## activated complex in the gas-phase protolytic reaction between SiH(CH₃)₃ and HI that yields SiHI(CH₃)₂ and CH₄, singlet path
ωB97X-D3(BJ) results
abs(ν_imag): 258 cm⁻¹
d(Si–H) of the additional bond between the reactants: 1.85 Å
Mayer bond order of the extra silicon–hydrogen bond connecting the two reactant fragments: 0.18
sum of Hirshfeld charges on the atoms of the first reactant: 0.39 e

## bare TiN(100), (1-ethyl-1,4-cyclohexadiene)(ethylbenzene)ruthenium adsorbed on a full inhibitor layer of acetylacetone (enol) (bound by Hacac → C5H7O2* + ½ H2; 3.4 per nm²), 1.78 nm² cell, gas at 10 Pa
transition-state theory on optB88-vdW//r2SCAN+rVV10 results
remark: not checked against measurements; with estimated vibrations
lg θ_eq for molecular adsorption at 250 °C, with no reactions considered: -7.5

## polar orthorhombic (Pca21) ZrO₂ with Al on 9.38% of the cation sites and V on 9.38% of the cation sites, stress-free, one quasi-random Zr26Al3V3O64 cell
r2SCAN+rVV10 results
remark: the polar phase is strongly distorted
effective coordination number of O: 2.8
mean bond distance of O to its bonded neighbours: 2.049 Å

## o-HfO₂ (Pca2₁, polar), (101) film at +1% biaxial strain
r2SCAN+rVV10 results
average AIM (Bader) charge of Hf: 2.73 e
average AIM (Bader) charge of O: -1.37 e

## α-gallium mononitride, Fᵢ defect, charge -1, no free-carrier scattering, 1e20 defects/cm³, 300 K, relaxation-time approximation
HSE06 (partly with r2SCAN force constants) + T-matrix and Boltzmann transport results
remark: the same calculation in r2SCAN missed its lab check on dopants that give free carriers; the defect's scattering is probably a little low
50% accumulation frequency of the lattice thermal conductivity: 2.5 THz
phonon MFP Λ at κ_cum/κ_L = 50%: 640 nm

## V_O in TiN(111)/o-Hf₀.₅Zr₀.₅O₂/TiN(111) with 5.6 excess O/nm², 6.3 Å from the electrode's outer plane at interface 1, in the orthorhombic Hf0.5Zr0.5O2, at a site bonded to 2 Hf + 2 Zr, 6.3×10¹³ per cm²
r²SCAN results
remark: one site in one model
electrons donated by the defect to the electrode (Bader): -0.74
d_min(Zr–Hf) across the vacancy: 3.33 Å

## gaseous (CF3)2C=CH2, name: hexafluoroisobutene
ωB97M-V//ωB97X-D3(BJ) results
weight of C-centered 2p orbitals in the vertical-ionization hole orbital: 86 %
weight of F-centered 2p orbitals in the vertical-ionization hole orbital: 10 %
vacated-MO fraction outside the free atoms' occupied AO shells (vertical ionization): 5 %
r.m.s. radius of the orbital that loses an electron on vertical ionisation: 1.4 Å

## Mo(cyclo[C(CHCH3)CHCHCHCHCH])(PhEt) adsorbed on Mo(110) precovered with 4.6 CN per nm², 1.75 nm² cell, PhEt: ethylbenzene
rev-vdW-DF2 results
minimum Mo-Mo bond length between adsorbate and surface: 2.61 Å
nearest surface Mo distance from adsorbate C: 2.25 Å
nearest surface Mo distance from adsorbate H: 2.07 Å
longest C-C bond length in the adsorbate: 1.54 Å
largest Mo-C bond length inside the adsorbate: 2.48 Å

## bare, unpassivated (110) NiAl, O atom (bonded to C and Si, and to Al of the surface) of intact adsorbed SiMe3(OMe), coverage 1.08 per nm²
PBEsol ΔSCF on r2SCAN+rVV10 geometries results
remark: not checked against measurements; the hole is probably overscreened in this small cell
core-level O 1s binding-energy shift (relative to O bonded to C and Si in gaseous SiMe3(OMe), after adding the adsorbate-free surface's work function): 0.30 eV

## excess oxygen atom in a-W₂C, in one cell, at the highest saddle of the easiest endless path, with nearby atoms W 1.95, W 1.99, W 2.07, W 2.38, W 2.47 Å away, without zero-point energy
r²SCAN results
remark: not checked against measurements; for H in metallic glasses such barriers are mostly above the measured ones; a learned potential made the glass
activation energy of permeability (per atom, from triplet-state O₂ gas): 0.26 eV
diffusion energy barrier: 2.27 eV

## clean W(110), surface W atom (bonded to 10 W, and to F of the adsorbate; level with the adsorbate-free surface's top heavy atom; one of 3 alike) beside reacted HF (split into F (on W) and H (on W)), coverage 0.88 per nm²
r2SCAN on r2SCAN+rVV10 geometries results
remark: other products may be lower
ground-state QTAIM charge of W: 0.11 e
Bader charge of W with the core hole (hole charge included): -0.43 e

## H-covered Si(001)-2×1, with one Sb atom as the first atom's partner in its dimer, reaction H* + H* → H2(g) (recombinative desorption) at neighbouring atoms of two dimers in one row (Si-H and Si-H), no H on Sb, 2.36 nm² cell
HSE06-D3(BJ)//r2SCAN+rVV10 results
remark: not checked against measurements
net reaction energy to the desorbed, separated products: 2.34 eV
energy change of reaction up to the adsorbed products: 2.26 eV
ΔE_des of the gaseous product: 0.08 eV

## Au in Fm-3m, in shear on (110) along [001], other stresses relaxed
r²SCAN results
remark: past the first instability in r2SCAN
strain energy at 10.5% shear strain: 12.7 meV per atom
strain energy at 12.2% shear strain: 16.5 meV per atom
strain energy at 14% shear strain: 20.3 meV per atom
strain energy at 15.8% shear strain: 24.1 meV per atom
strain energy at 17.5% shear strain: 27.7 meV per atom

## the gas-phase dissociation TaOF2 → TaOF + F
ωB97M-V//ωB97X-D3(BJ) results
remark: not checked against measurements; spin-contaminated
bond strength (BDE, 0 K): 6.65 eV

## monoclinic ZrO₂, space group P21/c, with Ti substituted on 9.38% of the cation sublattice, stress-free, one quasi-random Zr29Ti3O64 cell
r²SCAN results
remark: not checked against measurements
⟨ε_∞⟩: 5.00

## reaction [Fe(C₃H₃O₄)(H₂O)₅]²⁺ ⇌ [Fe(C₃H₂O₄)(H₂O)₄]⁺ + H₂O + H⁺ in aqueous solution, ligand, in any protonation state: malonate
ωB97M-V/C-PCM//B3LYP-D4 with no outer waters and a literature proton hydration energy results
remark: the same calculation in ωB97M-V/SMD missed its lab check
acid dissociation constant (pKa) at 25 °C: -9.1

## AbBcA BaCcB structure of bilayer α-In₂Se₃ with octahedral sides in and tetrahedral sides out, at +4% biaxial strain, sites lettered from the bottom, anions in capitals
LDA results
remark: not checked against measurements; rough, as the gap is nearly or fully closed
valence band edge referenced to the upper vacuum level: -5.093 eV
conduction band edge with respect to the vacuum level above the slab: -5.087 eV

## the gas-phase reaction GaCl3(thf) → GaCl3 + THF, thf: tetrahydrofuran
CCSD(T)//PBE0-D3(BJ) results
bond dissociation enthalpy (BDE) at 298 K: 120.2 kJ mol⁻¹

## intermetallic CaGa₂Al₂ in I4/mmm, r2SCAN structure
HSE06 + Boltzmann transport with a constant mean free path results
remark: not checked against measurements
orbital magnetoresistance with the field perpendicular to the current (three-axis average, field × mean free path = 100 T nm): 3.9 %
orbital magnetoresistance with the field perpendicular to the current (three-axis average, field × mean free path = 1000 T nm): 71 %
ordinary (orbital) longitudinal magnetoresistance averaged over three axes at a field–mean-free-path product of 100 T nm: 2.1 %
ordinary (orbital) longitudinal magnetoresistance averaged over three axes at a field–mean-free-path product of 1000 T nm: 22 %

## GdScO₃ in its perovskite form, (001) film at 0% biaxial strain, space group Pnma, pseudocubic axes a ≤ b
PBEsol on r2SCAN+rVV10 geometries results
remark: not checked against measurements; functionals give different space groups
average BEC of Gd along a: 4.05 e
average Born dynamical charge of Gd along b: 3.51 e
average c-axis Born charge of gadolinium: 4.05 e
average BEC of Sc along a: 4.09 e
average Born dynamical charge of Sc along b: 3.94 e
average c-axis Born charge of scandium: 4.08 e

## bare Ru(0001), (1-ethyl-1,4-cyclohexadiene)(ethylbenzene)ruthenium adsorbed on a full inhibitor layer of pyridine (bound by pyridine → pyridine*; 2.5 per nm²), 1.57 nm² cell
transition-state theory on optB88-vdW//r2SCAN+rVV10 results
remark: not checked against measurements; with estimated vibrations
activation energy of non-dissociative desorption at 250 °C (Arrhenius): 1.10 eV
base-10 logarithm of the rate constant for desorption of the intact molecule in s⁻¹ at 150 °C: 6.0
base-10 logarithm of the rate constant for desorption of the intact molecule in s⁻¹ at 250 °C: 8.5
base-10 logarithm of the rate constant for desorption of the intact molecule in s⁻¹ at 350 °C: 10.2

## a-InGaZnO₄ (cooling rate 270 K/ps), O atom (bonded to 1 In and 2 Ga; 3.39 Å from the defect) at interstitial H (charge -1; as a hydroxyl; nearest metals Zn at 2.1 Å, Ga at 2.3 Å, Ga at 2.5 Å, In at 2.9 Å and In at 3.2 Å)
LAK on r2SCAN geometries results
remark: such values missed their lab check; a learned potential made the glass; metals trap two of the electrons, and in HSE06 such forms are almost never as stable as charge +1; includes a lasting rearrangement of the glass
nuclear quadrupole coupling constant C_Q of ¹⁷O: 6.06 MHz

## gas-phase reaction InF → In + F
CCSD(T)//PBE0-D3(BJ) results
remark: not checked against measurements; spin-orbit coupling is treated only roughly
bond dissociation enthalpy (BDE) at 298 K: 516.4 kJ mol⁻¹

## a-Si₃N₄ with an areal density of 4.3 per nm² for NH₂ and 4.3 per nm² for NH, reaction N-H* + HfCp(NMe2)3 → N-Hf(C5H5)(NMe2)2* + HNMe2 (HfCp(NMe2)3 = (cyclopentadienyl)tris(dimethylamido)hafnium) at a full inhibitor layer of trichloro(propyl)silane (bound by Si(nPr)Cl3 + H* → SiC3H7Cl2* + HCl; 2.6 per nm²), less one molecule per cell,, 1.16 nm² cell, gas at 10 Pa
transition-state theory on ωB97M-V//r2SCAN+rVV10 results
remark: not checked against measurements; its edge-sharing tetrahedra may be unusually reactive; one patch of a glass that a learned potential made; the slab has a lower form; with estimated vibrations
lg(r_net / s⁻¹) per site, competing pathways excluded, T = 150 °C: -15.7
lg(r_net / s⁻¹) per site, competing pathways excluded, T = 250 °C: -14.0
lg(r_net / s⁻¹) per site, competing pathways excluded, T = 350 °C: -12.9